DFT results

- monoclinic ZrO$_2$(001) carrying 7.5 bridging OH groups per nm², etch step *Zr + *OH + HF(g) + H2O(g) → *Zr-F + H2O(g) + H2O(g) (HF turning OH into H2O, with H2O as the proton's relay), computational cell spanning 1.07 nm² in the surface plane: rev-vdW-DF2//r2SCAN+rVV10 (remark: not checked against measurements; a better way to the gas may need less) energy to remove the two co-adsorbed product molecules to the gas phase 1.26 eV
- vapor-phase conversion of Rh(CH$_2$CHCH$_2$)(CO)$_2$ into RhH(CH$_2$CHCH$_2$)(SiH$_3$)(CO)$_2$ via SiH$_4$ oxidative addition: PW6B95-D3(BJ)//ωB97X-D3(BJ) (remark: the same calculation in ωB97M-V missed its lab check on transition metals' reaction enthalpies) enthalpy of reaction at 298 K -4.0 kJ/mol
- HCO adsorbed on Mo(110) precovered with 2.3 acac per nm², 1.75 nm² cell, acac: acetylacetonate: rev-vdW-DF2 (remark: the layer rearranges into a higher form than its reference, and a lower one may exist; the layer has a lower arrangement that the search missed) q$_{Bader}$(ads) -1.13 e, adsorption-induced work function shift Δφ 0.06 eV, highest-frequency harmonic mode of the adsorbate 2945 1/cm
- beta-Ga2O3 (space group C2/m), Ge on Ga's site next to N on O's site, charge +1, spin 1/2, on the Ga site with 4 O at a mean 1.84 Å and the O site with 3 Ga at a mean 1.87 Å, about C1 symmetry: r2SCAN on HSE06 geometries combined contribution of all gallium atoms to the net spin magnetisation -0.02 electrons, combined contribution of all germanium atoms to the net spin magnetisation 0.00 electrons, combined contribution of all nitrogen atoms to the net spin magnetisation 0.84 electrons, combined contribution of all oxygen atoms to the net spin magnetisation 0.18 electrons
- iridium(IV) oxide (space group P4$_2$/mnm, tetragonal), interstitial C diffusion, kick-out configuration with C in place of O at the energy minimum, transport along the fastest axis [001]: PBEsol + harmonic transition-state theory on rescaled r2SCAN geometries and vibrations (remark: not checked against measurements; most of the impurity would be trapped at vacancies, so a measured diffusivity would be lower) log₁₀ D (D in m²/s) at 100 °C -34.1, log₁₀ D (D in m²/s) at 400 °C -21.9, log₁₀ D (D in m²/s) at 800 °C -16.3, Arrhenius activation energy E$_a$ of diffusion at 400 °C 2.02 eV, log₁₀[D₀/(m² s⁻¹)] at 400 °C -6.8
- reaction Co(CH3CH(CH2)NC(CH3)NCH(CH3)CH3)* → Co* + CH3CH(CH2)NC(CH3)NCH(CH3)CH3* on Co/Si-terminated CoSi(100) precovered with 15.4 Si per nm², 1.56 nm² of surface per periodic cell: optB88-vdW//rev-vdW-DF2 (remark: the same calculation in rev-vdW-DF2 missed its lab check on clean surfaces' barriers; the surface itself rearranges; the layer is metastable; it binds differently on the clean surface; the clean surface's cell may differ in width) TS energy shift, covered minus clean surface, gas-referenced -0.87 eV
- iridium (space group Fm$\bar{3}$m, cubic), [001]-oriented step edge on the (110) face, non-reconstructed (650) vicinal slab, 1 ML step height, 14.9 Å terrace width: DFT (PBEsol) E$_{step}$(unrelaxed) − E$_{step}$(relaxed) per step period 69 meV, number of extra broken bonds per step period relative to the terraces (3.25 Å cutoff) 1, unit cell length along the step edge 3.84 Å, height of the surface step 1.36 Å
- carbon (space group Fd$\bar{3}$m, cubic), S$_{\mathrm{C}}$-Mg$_{\mathrm{C}}$ associate, charge +1, spin 1/2, about C3v symmetry, nucleus: C with 4 C at 1.54 to 1.57 Å, 2.55 Å from the atom with the most spin, mean of 3 alike: r2SCAN on HSE06 geometries (remark: in a test radical the isotropic part was over 25% off the all-electron value) isotropic ¹³C hyperfine coupling constant 11.4 MHz, b(¹³C) (where A∥ = a + 2b) 0.65 MHz
- dipalladium silicide (space group P$\bar{6}$2m, hexagonal), Fe$_2$P structure, under uniaxial tensile stress along [0001]: DFT (r2SCAN) (remark: past the first instability in r2SCAN) separation of the palladium–silicon neighbours most extended by the load at 42.5% applied tensile strain 2.932 Å, separation of the palladium–silicon neighbours most extended by the load at 45% applied tensile strain 2.968 Å, separation of the palladium–silicon neighbours most extended by the load at 47.5% applied tensile strain 3.003 Å, separation of the palladium–silicon neighbours most extended by the load at 50% applied tensile strain 3.040 Å
- 4H-carborundum, Pd$_{\mathrm{C}}$, 4H, C h-site, charge state 0, defect density 1e20 cm-3, isotropic average: PBEsol (partly with r2SCAN force constants) + T-matrix and Boltzmann transport (remark: the same calculation in r2SCAN missed its lab check; from a small supercell, whose images affect the defect strongly) lattice thermal conductivity reduction at 300 K 71 %, excess thermal resistivity at 300 K 5.7 m K/kW
- amorphous In-Ga-Zn-O (In:Ga:Zn = 10:1:1), In atom (bonded to 4 O; to 5 O without the defect; 3.35 Å from the defect) at interstitial H (charge +1; as a hydroxyl; nearest metals In at 2.6 Å, In at 2.6 Å, Zn at 2.7 Å, In at 2.8 Å and In at 3.3 Å): DFT (r2SCAN) (remark: not checked against measurements; a learned potential made the glass; without the cell's charged background, about 0.2 eV higher per unit of positive charge; with the core hole its sign may differ) initial-state In 1s core-level binding energy shift relative to the In average in the defect-free film 0.35 eV, initial-state In 1s core-level binding energy shift relative to the same atom in the defect-free structure -0.30 eV
- pristine Rh(111) slab, band of the up-and-down vibration of H bonded to three Rh (4 modes per cell) at the reacting site after the step SiH3* → SiH2* + H* (earlier: SiH4 dissociates at its bond to H), cell covering 1.0 square nanometres: rev-vdW-DF2 (remark: such values missed their lab check in r2SCAN+rVV10; two H had left the Si atom beforehand, which the equation doesn't show; the product may have lower forms) ω$_{harm}$ (intensity-weighted mean) 1145 1/cm
- bilayer of α-In2Se3-type In2Te3 (fourfold side up) on α-In2Se3-type In2Te3 (fourfold side down) in AbBcA AbCcA stacking, stacking order: bottom → top, anions: uppercase: r2SCAN+rVV10 (remark: not checked against measurements; a layer's own planes slip at some shifts, so it may keep its form only by symmetry) energy relative to the AbBcA BcAaB stacking 126.46 meV per unit cell, interlayer spacing d (between the facing atomic planes) 4.196 Å
- bare Cu(110), ordered monolayer of the amine C18H39N (R-NH2 → RNH2*, R = octadecyl), 4.46 molecules per nm², 2 per cell: rev-vdW-DF2 number of gauche defects in the tails 0 per cell, avg. no. of bonds to substrate 1 per molecule, mean bonding distance between nitrogen in the molecule and copper in the surface 2.10 Å
- H atom transfer from adsorbed CH$_2$CCH$_2$ to the Al-terminated NiAl(100) surface, leaving CH$_2$CCH*: harmonic transition-state theory on r2SCAN+rVV10//rev-vdW-DF2 (remark: the same calculation in rev-vdW-DF2 missed its lab check on barriers) log10 k$_{fwd}$ (s⁻¹) at 200 °C 2.7, log10 k$_{fwd}$ (s⁻¹) at 300 °C 4.5, log10 k$_{fwd}$ (s⁻¹) at 400 °C 5.8, log10 k$_b$ (s⁻¹ per site, unit coverages) at 300 °C 1.9, log10 of the probability of reaction per surface impingement from the gas at 300 °C 0.0
- amorphous In-Ga-Zn-O (In:Ga:Zn = 5:1:3), In atom (bonded to 6 O; 3.95 Å from the defect) at an O vacancy with one H 2.5 Å away (charge -1; as H on metal; the missing O was bonded to 2 In, 1 Ga and 1 Zn; the metals nearest to the vacant site are In at 1.8 Å, In at 1.9 Å, In at 2.7 Å, In at 3.3 Å and Ga at 3.6 Å): DFT (r2SCAN) (remark: not checked against measurements; a learned potential made the glass; it may ionize in a larger cell; metals trap two of the electrons, and in HSE06 such forms are almost never as stable as charge +1; without the cell's charged background, about 0.2 eV higher per unit of positive charge; with the core hole its sign may differ) initial-state In 1s core-level binding energy shift relative to the In average in the defect-free film -0.45 eV, initial-state In 1s core-level binding energy shift relative to the same atom in the defect-free structure 0.01 eV
- vapor-phase conversion of Pt(CH$_3$)$_2$ into PtH(CH$_3$)$_2$(SH) via H$_2$S oxidative addition: transition-state theory with Eckart tunneling on PW6B95-D3(BJ)//ωB97X-D3(BJ) (remark: the same calculation in ωB97M-V missed its lab check on rates; overstated, as the saddle lies below the reactants; may be far slower at low pressure) log10 k$_{HPL}$ at 100 °C (k in cm³/molecule/s) -9.5, log10 k$_{HPL}$ at 200 °C (k in cm³/molecule/s) -9.9, log10 k$_{HPL}$ at 300 °C (k in cm³/molecule/s) -10.4, log10 k$_{HPL}$ at 400 °C (k in cm³/molecule/s) -10.7
- bare, unpassivated ($\bar{1}$11) surface of the monoclinic polymorph of HfO$_2$, C atom (in C5H7O2; bonded to O and 2 C; one of 2 alike) of reacted acetylacetone (enol) (split into C5H7O2 (on Hf) and H (on O)), adsorption density 0.76 nm⁻²: HSE06 ΔSCF on r2SCAN+rVV10 geometries (remark: not checked against measurements; other products may be lower; less sure, as electrons probably drifted into a level that the hole pulls down) core-electron binding-energy shift of C 1s relative to C bonded to O and 2 C in Hacac vapour, C–O 1.25 Å, C–C 1.43 to 1.50 Å -0.52 eV
- rhodium aluminide (space group Pm$\bar{3}$m, cubic), Sb diffusion by exchange with a vacancy, from substitutional Sb on the Rh sublattice plus an Rh vacancy, the most stable pair having Sb on an Al site: DFT (r2SCAN) (remark: not checked against measurements; may not be converged with the cell's size; the host rearranges differently round the pair and the lone vacancy) impurity–vacancy binding energy (positive if attractive) 0.43 eV
- amorphous indium-zinc oxide (2:1 In:Zn), O atom (bonded to 3 In; 3.44 Å from the defect) at an O vacancy (charge 0; the missing O was bonded to 3 In and 1 Zn; nearest metals In at 1.7 Å, In at 2.2 Å, Zn at 2.3 Å, In at 2.7 Å and Zn at 3.4 Å): LAK on r2SCAN geometries (remark: such values missed their lab check; a learned potential made the glass; it may ionize in a larger cell) ¹⁷O quadrupolar coupling constant C_Q 1.73 MHz
- pristine tungsten (110) substrate, C atom (bonded to 3 H and C) of intact adsorbed butanal, adsorption density 0.88 nm⁻²: PBEsol ΔSCF on r2SCAN+rVV10 geometries (remark: not checked against measurements; the hole is probably overscreened in this small cell) core-level C 1s binding-energy shift (relative to C bonded to 3 H and C in gaseous butanal, after adding the adsorbate-free surface's work function) -0.88 eV
- amorphous indium-gallium oxide (1:2 In:Ga), O atom (bonded to 1 In and 2 Ga; to 1 In and 3 Ga without the defect; 3.16 Å from the defect) at an O vacancy holding two H (charge +2; as one H on metal and a hydroxyl; the missing O was bonded to 2 Ga; nearest metals Ga at 1.8 Å, Ga at 2.0 Å, Ga at 2.7 Å, In at 3.3 Å and In at 3.5 Å): LAK on r2SCAN geometries (remark: such values missed their lab check; a learned potential made the glass) ¹⁷O quadrupolar coupling constant C_Q 3.50 MHz
- Ga3AlP4 (space group P-43m), Na on Ga's site, an ordered alloy: DD-RSH-CAM ZPL (e⁻ capture at q = -1) 1.51 eV, Franck–Condon shift for electron capture at charge -1 0.34 eV, mean energy of the phonons coupled to electron capture by a center of charge -1 30 meV, lower limit on the Huang–Rhys factor for electron capture by a center of charge -1 11.5, classical electron capture barrier for charge state -1 0.98 eV, emission maximum assuming radiative electron capture by a center of charge -1 1.16 eV
- rhombohedral barium metatitanate, Co$_{\mathrm{i}}$: r2SCAN with HSE06 band edges (remark: a lower state may be missing; less sure for a partly filled d or f shell; the host's gap is unsure) (3+/4+) CTL above the VBM 0.78 eV, (3+/4+) CTL below the CBM 3.18 eV, (2+/3+) CTL above the VBM 1.88 eV, (2+/3+) CTL below the CBM 2.08 eV, (1+/2+) CTL above the VBM 2.89 eV, (1+/2+) CTL below the CBM 1.07 eV
- gallium mononitride, V$_{\mathrm{N}}$-Mn$_{\mathrm{Ga}}$ associate, charge +3, spin 2, about Cs symmetry, nucleus: Ga with 4 N at 1.92 to 1.98 Å, 2.97 Å from the atom with the most spin, mean of 2 alike: PBEsol on HSE06 geometries e²qQ/h for ⁶⁹Ga 15.0 MHz, site spin magnetisation (Voronoi-cell integration) 0.014 electrons
- polar orthorhombic (Pca21) HfO2 with Y on 6.25% of the cation sites and compensating vacancies on 1.56% of the O sites, (111) film at +3% biaxial strain, one quasi-random Hf30Y2O63 cell, uniform polarization reversal with oxygen crossing the cation planes, through Pbcm: DFT-LDA (remark: not checked against measurements) switching barrier E$_b$ 182.3 meV per formula unit, energy difference between the reversed and initial states at fixed dopant positions -5.5 meV per formula unit, P$_s$ along c (ΔP/2) 72.8 μC/cm2
- Ru(CH$_3$C(CH)C(CH$_2$)CH$_3$)* → Ru* + CH$_3$C(CH)C(CH$_2$)CH$_3$* on RuAl(110) (mixed Al/Ru termination): r2SCAN+rVV10//rev-vdW-DF2 (remark: this method puts whole depositions too far uphill; the slab's lower magnetic state isn't used) reaction energy with each species adsorbed separately 0.22 eV
- SiH$_2$I$_2$* → SiHI$_2$* + H* on Cl-precovered, Si-terminated TaSi$_2$(10$\bar{1}$2) (9.2 Cl/nm²), 1.53 nm² of surface per periodic cell: harmonic transition-state theory on rev-vdW-DF2 (remark: this method missed its lab check on clean surfaces' barriers; the surface itself rearranges; the layer rearranges into a lower form than its reference; it may split as it lands; the layer has a lower arrangement that the search missed; counts from the reactant's rearranged layer; the top may be too high, as its layer is in a higher form than the reactant's; may include a further rebuilding of the surface; the layer is metastable) log10 k$_{fwd}$ (s⁻¹) at 200 °C -7.4, log10 k$_{fwd}$ (s⁻¹) at 300 °C -3.9, log10 k$_{fwd}$ (s⁻¹) at 400 °C -1.4
- beta-Si$_3$N$_4$ (10$\bar{1}$0) (clean surface), surface N atom (bonded to 3 Si, and to Al of the adsorbate; 0.1 Å below the adsorbate-free surface's top heavy atom) beside reacted AlMe3 (split into CH3Al (on N) and 2 × CH3 (on Si)), adsorption density 0.76 nm⁻²: r2SCAN on r2SCAN+rVV10 geometries (remark: other products may be lower) ground-state q$_{Bader}$(N) -2.34 e, final-state Bader charge of N, including the core-hole charge -1.75 e
- red copper oxide (space group Pn$\bar{3}$m, cubic), Zn$_{\mathrm{Cu}}$-Cl$_{\mathrm{O}}$ associate, charge 0, atom: Zn with 1 O at 1.92 Å and 2 Cu at 2.36 to 2.37 Å, part of the defect: DFT (r2SCAN) Zn Bader charge q (ground state) 0.47 e
- oxygen vacancy with an added nitrogen atom near the interface of amorphous Al$_2$O$_3$ deposited on β-Ga$_2$O$_3$($\bar{2}$01), 1.1 Å into the a-Al$_2$O$_3$ from interface 1: hybrid DFT (HSE06) (remark: one site in one model) total spin magnetisation in charge state +1 0.00 Bohr magnetons, shortest bond length of the N atom, to O, charge state +1 1.543 Å, intrinsic atomic orbital (IAO) partial charge of N in charge state +1 -0.67 e
- O-for-N substitution at a dangling-bond N back-bonded to two Si, near the Si$_3$N$_4$/Al$_{0.25}$Ga$_{0.75}$N interface on the polar faces, N-face (000$\bar{1}$) Al$_{0.25}$Ga$_{0.75}$N/a-Si$_3$N$_4$ interface 2, 1.8 Å into the Si$_3$N$_4$: hybrid DFT (HSE06) (remark: one site in one model; this method missed its lab check) A$_{iso}$(29Si) of the atom with the highest spin population, q = -1 -986.0 MHz